Computed values

Task: estimate the HSE06 hybrid DFT result for Ga2CaAs2 in No. 10.
Answer: calculated bandgap 1.05 eV

Q: What does HSE06 hybrid DFT give for Al2SrAs2 in No. 166?
A: The calculated bandgap is 0.59 eV.